Simulation summary

Compound; System; Functional; Remark; Result
β-phase Si₃N₄ (0001) surface with areal densities of 6.0 NH₂/nm² and 6.0 NH/nm²; "band of the Si-N stretch of NH2 bonded to Hf and Si (the lower in wavenumber of 2 such; one mode per cell) at the reacting site after the step N-H* + N-Hf(NH2)3* → (N)2Hf(NH2)2* + NH3 (earlier: HfCl4 binds at N-H and loses Cl as HCl, then NH3 replaces the grafted group's Cl with NH2, releasing HCl (three times)), cell area 1.5 nm²"; rev-vdW-DF2; "not checked against measurements; the product may have lower forms"; infrared intensity I⊥ (per cell, field perpendicular to the surface plane) 26 km/mol
a-In–Ga–Zn–O with cation ratio In:Ga:Zn = 1:4:1; "O atom (bonded to 1 In, 1 Ga and 1 Zn; 2.86 Å from the defect) at an O vacancy holding one H (charge +1; as H on metal; the missing O was bonded to 1 In and 2 Ga; nearest metals Ga at 2.0 Å, In at 2.1 Å, Ga at 2.2 Å, Ga at 3.1 Å and In at 3.6 Å)"; r2SCAN; "such values missed their lab check; a learned potential made the glass"; "¹⁷O QCC (C_Q) 5.06 MHz; quadrupolar asymmetry 0.72"
lone phosphorus adatom on the bare (1̄11) facet of monoclinic-phase HfO₂; -; PBEsol; the same calculation in r2SCAN+rVV10 missed its lab check on barriers; "activation energy for adatom hopping along the easiest direction 1.162 eV; surface migration energy by the hopping mechanism, second easiest direction 1.165 eV"
SiH3CH3 adsorbed on Si-terminated PtSi(011) (axes b < a < c) precovered with 4.4 PF3 per nm²; surface cell area 1.58 nm²; rev-vdW-DF2; "the layer rearranges into a lower form than its reference; the search may have missed a lower arrangement of the layer"; "net adsorbate charge (Bader partitioning of the electron density) 0.04 e; ΔΦ (after minus before adsorption) -0.16 eV; highest adsorbate normal-mode frequency (harmonic approximation) 3035 1/cm"
free-standing (100) slab of antipolar orthorhombic (Pbca) Hf₀.₅Zr₀.₅O₂ with 6 cation layers; orientation referred to a 10.0 Å × 5.2 Å × 5.1 Å cell, cation planes alternately Hf and Zr, 2 surface O replaced 1:1 with NH per 27 Å² on each face; LDA on r²SCAN+rVV10 geometries; "not checked against measurements; the bare film is only metastable"; surface functionalization energy per O replaced by NH (from the bare film, reactant NH₃, byproduct H₂O, negative if downhill) 0.758 eV
cubic diamond (C); B-N pair (BC–NC), charge -1, spin 1/2, about Cs symmetry, nucleus: C with 4 C at 1.53 to 1.55 Å, 2.36 Å from the atom with the most spin; HSE06; -; "isotropic HFCC for ¹³C 32.4 MHz; ¹³C anisotropic hyperfine parameter b (A∥ = a + 2b) 2.34 MHz; integrated spin magnetization in the atom's Voronoi volume 0.025 electrons; PAW-sphere s spin population of the atom 0.004 electrons; l = 1 component of the spin population in the atom's PAW sphere 0.010 electrons"
TS of the protolysis RuF₅(g) + CH₃CH₂OH(g) → Ru(CH₃CH₂O)F₄(g) + HF(g); quartet surface; ωB97X-D3(BJ); -; "distance between the H and F atoms of the bond being made 1.05 Å; forming-bond H-F Mayer BO 0.66"
reaction SiBr* → Br* + Si* on Si-terminated Mo₅Si₃(110); -; rev-vdW-DF2; this method missed its lab check; reaction barrier measured from the adsorbed reactant 0.75 eV